DFT results

| Crystal | Space group | Theory | Remark | Energy relative to the octahedral (1T) structure [meV/atom] |
|---|---|---|---|---|
| NbTe2 | Pa-3 | PET-OMAD-S (machine-learned potential) | doubtful: it includes the strain energy of another functional's geometry | 369.6 |